DFT-HSE06 predicts that Ca3 Mn3 N5 (P-1, #2) has a calculated min. direct gap of 1.35 eV.
DFT-r2SCAN gives Mn3Pd12Al (P4/mmm) a resistivity–mean free path product along the worst axis of 11.1 ×10⁻¹⁶ Ω m² and a current spin polarization of 20 %.
DFT-r2SCAN predicts that Y6IrCu2 (Immm) has a real part of the dielectric function at 633 nm of -1.6 and an imaginary permittivity ε″ at 633 nm of 22.
r²SCAN+rVV10 predicts that As1 Ba3 Bi1 (Cmmm, #65) has a DOS at E_F with SOC of 0.03 per eV per atom.
DFT-r2SCAN predicts that La2 Mo1 O6 (C2/c, #15) has a 2p orbital population per O atom (occupied states) of 4.7 and a barycentre of the filled part of the O 2p band referenced to the valence band edge E_v of -2.30 eV.
DFT-r2SCAN predicts that Ag1 Cu1 Y1 (C2/m, #12) has a real part of the dielectric function at 633 nm of -7.1 and an imaginary permittivity ε″ at 633 nm of 13.
DFT-r2SCAN predicts that As2 Pt3 (C2/c, #15) has a volume-normalised absorption cross-section of a small spherical particle in water over 400–700 nm of 14 μm²/μm³ and a volume-normalised absorption cross-section of a small spherical particle in water over 700–1350 nm of 4.4 μm²/μm³.
r²SCAN+rVV10 gives Ca2 P1 Rb2 Sb1 (P4mm, #99) a valence-band hole effective mass within the ab plane of 2.2 m0.
r²SCAN+rVV10 predicts that Cs2UO2Cl4 (cesium uranyl chloride) (C2/m, #12) has a valence-band hole effective mass at an angle of 28° to the reciprocal axis c* of 3.9 m0, an effective mass of holes in a direction inclined at 5° to [10−1] of 9.7 m0 and an effective mass of holes in the b direction of 30 m0.
DFT-r2SCAN predicts that O3 S1 Zn4 (I-42m, #121) has a bulk modulus divided by modulus of rigidity of 3.18, a longitudinal wave speed c_L of 5.82 km/s, a shear wave velocity of 2.74 km/s, a Debye sound velocity v_D of 3.09 km/s, a Debye temperature of 387 K and a minimum lattice thermal conductivity of 1.1 W m⁻¹ K⁻¹.
DFT-r2SCAN predicts that Ba4 Ir2 O9 (P-3m1, #164) has a Curie transition temperature of 235 K, a MFA critical temperature T_c of 544 K, a T_CW of 544 K and an energy span of the magnon dispersion of 274 meV.
DFT-r2SCAN gives Al1 F6 In3 (Fmmm, #69) a mean Bader charge on indium atoms of 0.92 e, a mean Bader charge on aluminum atoms of 2.63 e and a mean Bader charge on fluorine atoms of -0.90 e.
DFT-r2SCAN predicts that La1 O2 Sb1 Y1 (I4mm, #107) has a cell volume per atom of 21.3 Å3/atom.
r²SCAN+rVV10 predicts that SrPtSb (P63/mmc) has an antimony electric field gradient (V_zz) of -6.96 ×10²¹ V/m², an EFG asymmetry parameter η at the Sb site of 0.00, an absolute value of the nuclear quadrupole coupling constant of antimony of 91.3 MHz and a highest pure quadrupole resonance frequency of antimony of 27.4 MHz.
DFT-r2SCAN gives Ba1 In2 Mg6 (P4/mmm, #123) a volume-normalised absorption cross-section of a small spherical particle in water over 400–700 nm of 14 μm²/μm³ and a volume-normalised absorption cross-section of a small spherical particle in water over 700–1350 nm of 3.4 μm²/μm³.
DFT-r2SCAN predicts that C3 Ta5 Ti1 (C2/m, #12) has an interband ε_2 at 3 eV of 16 and an interband ε_2 at 5 eV of 9.5.